HSE06 run on α-Al2O3 (R-3c), Zn on Al's site next to interstitial H, charge +2, spin 1, about C1 symmetry, nucleus: O with 3 Al at 1.88 to 2.00 Å, 2.72 Å from the atom with the most spin finished: ¹⁷O A_iso = -26.0 MHz, ¹⁷O anisotropic HFCC A_aniso (A∥ = A_iso + 2A_aniso) = -59.2 MHz, nuclear quadrupole coupling constant of ¹⁷O = -12.2 MHz, η = 0.19, Voronoi spin population of the atom = 0.763 electrons, s-orbital spin population in the atom's PAW sphere = 0.012 electrons
r2SCAN on HSE06 geometries run on HfO2 (Pca21), Mg on Hf's site next to N on O's site, charge +2, spin 1/2, on the O site with 3 Hf at a mean 2.10 Å, about C1 symmetry, nucleus: O with 4 Hf at 2.12 to 2.28 Å, 2.55 Å from the atom with the most spin (remark: the electron may be partly the host's own; in a test radical the isotropic part was over 25% off the all-electron value) finished: ¹⁷O A_iso = -5.33 MHz, ¹⁷O anisotropic HFCC A_aniso (A∥ = A_iso + 2A_aniso) = -3.02 MHz
HSE06 run on cubic Y2O3 (Ia-3), Al on Y's site next to interstitial H, charge +2, spin 1/2, on the Y site with 6 O at a mean 2.28 Å, about C1 symmetry, nucleus: O with 1 Al at 1.82 Å and 3 Y at 2.37 to 2.60 Å, 2.83 Å from the atom with the most spin finished: ¹⁷O A_iso = -7.41 MHz, ¹⁷O anisotropic HFCC A_aniso (A∥ = A_iso + 2A_aniso) = -8.88 MHz, nuclear quadrupole coupling constant of ¹⁷O = -2.46 MHz, η = 0.29, Voronoi spin population of the atom = 0.050 electrons, s-orbital spin population in the atom's PAW sphere = 0.001 electrons
PBEsol on HSE06 geometries run on zircon-type hafnium orthosilicate, Mn dopant on a Hf site, charge +1, spin 2, about Cs symmetry, nucleus: O with 1 Si at 1.65 Å, 1 Mn at 1.90 Å and 1 Hf at 2.38 Å, 1.9 Å from the atom with the most spin (remark: the ground state is unsure) finished: ¹⁷O A_iso = 0.48 MHz, ¹⁷O anisotropic HFCC A_aniso (A∥ = A_iso + 2A_aniso) = 2.15 MHz, nuclear quadrupole coupling constant of ¹⁷O = -4.65 MHz, Voronoi spin population of the atom = 0.051 electrons
r2SCAN on HSE06 geometries run on anatase (titania), Cr dopant on a Ti site, charge 0, spin 1, about C2v symmetry, nucleus: O with 3 Ti at 1.93 to 1.98 Å, 3.8 Å from the atom with the most spin, mean of 4 alike (remark: in a test radical the isotropic part was over 25% off the all-electron value) finished: ¹⁷O A_iso = 0.46 MHz, ¹⁷O anisotropic HFCC A_aniso (A∥ = A_iso + 2A_aniso) = 0.27 MHz
DD-PBE0 on HSE06 geometries run on monoclinic zirconium oxide, Ge–Nb complex (Ge_Zr–Nb_Zr), charge 0, spin 1/2, about C1 symmetry, nucleus: O with 3 Zr at 2.10 to 2.22 Å, 2.42 Å from the atom with the most spin (remark: this charge is never the stable one) finished: ¹⁷O A_iso = -38.4 MHz, ¹⁷O anisotropic HFCC A_aniso (A∥ = A_iso + 2A_aniso) = -8.99 MHz, nuclear quadrupole coupling constant of ¹⁷O = -0.93 MHz, Voronoi spin population of the atom = 0.066 electrons
r2SCAN on HSE06 geometries run on B4 zinc(II) oxide, Pd dopant on a Zn site, charge +2, spin 1, about C3v symmetry, nucleus: O with 1 Pd at 2.00 Å and 3 Zn at 2.01 to 2.06 Å, 2.0 Å from the atom with the most spin, mean of 3 alike (remark: in a test radical the isotropic part was over 25% off the all-electron value) finished: ¹⁷O A_iso = -32.4 MHz, ¹⁷O anisotropic HFCC A_aniso (A∥ = A_iso + 2A_aniso) = -13.0 MHz
HSE06 run on HfZrO4 (Pc), C on O's site next to Y on Zr's site, polar orthorhombic phase, Hf and Zr in alternate (001) planes, charge +2, spin 1/2, on the O site with 2 Hf and 2 Zr at a mean 2.19 Å, about C1 symmetry, nucleus: O with 1 C at 1.38 Å, 2 Zr at 2.16 to 2.50 Å and 1 Hf at 2.30 Å, 1.38 Å from the atom with the most spin finished: ¹⁷O A_iso = -10.0 MHz, ¹⁷O anisotropic HFCC A_aniso (A∥ = A_iso + 2A_aniso) = -16.1 MHz, nuclear quadrupole coupling constant of ¹⁷O = -6.63 MHz, η = 0.53, Voronoi spin population of the atom = 0.094 electrons, s-orbital spin population in the atom's PAW sphere = 0.001 electrons
r2SCAN on HSE06 geometries run on rocksalt magnesia, N–vacancy complex (N_O–V_Mg), charge +1, spin 1, about Cs symmetry, nucleus: O with 6 Mg at 2.09 to 2.18 Å, 2.81 Å from the atom with the most spin, mean of 2 alike (remark: in a test radical the isotropic part was over 25% off the all-electron value) finished: ¹⁷O A_iso = -1.70 MHz, ¹⁷O anisotropic HFCC A_aniso (A∥ = A_iso + 2A_aniso) = -1.94 MHz
DD-PBE0 on HSE06 geometries run on cassiterite (stannic oxide), N–N complex (N_O–N_O), charge +2, spin 1, about C1 symmetry, nucleus: O with 3 Sn at 2.06 Å, 3.61 Å from the atom with the most spin finished: ¹⁷O A_iso = -6.46 MHz, ¹⁷O anisotropic HFCC A_aniso (A∥ = A_iso + 2A_aniso) = -2.47 MHz, nuclear quadrupole coupling constant of ¹⁷O = 6.60 MHz, Voronoi spin population of the atom = 0.031 electrons
DD-PBE0 on HSE06 geometries run on hexagonal lanthanum(III) oxide, N–N complex (N_O–N_O), charge +3, spin 1/2, on the O site with 4 La at a mean 2.39 Å and the O site with 4 La at a mean 2.39 Å, about Ci symmetry, nucleus: O with 6 La at 2.55 to 2.92 Å, 3.29 Å from the atom with the most spin, mean of 4 alike finished: ¹⁷O A_iso = -1.54 MHz, ¹⁷O anisotropic HFCC A_aniso (A∥ = A_iso + 2A_aniso) = -1.46 MHz, nuclear quadrupole coupling constant of ¹⁷O = -0.91 MHz, Voronoi spin population of the atom = 0.010 electrons
DD-PBE0 on HSE06 geometries run on quartz (silicon dioxide) (P3221, #154), Mg–Li complex (Mg_Si–Li_i), charge 0, spin 1/2, about C1 symmetry, nucleus: O with 2 Si at 1.59 to 1.63 Å, 2.53 Å from the atom with the most spin finished: ¹⁷O A_iso = -2.85 MHz, ¹⁷O anisotropic HFCC A_aniso (A∥ = A_iso + 2A_aniso) = -6.28 MHz, nuclear quadrupole coupling constant of ¹⁷O = -5.31 MHz, Voronoi spin population of the atom = 0.029 electrons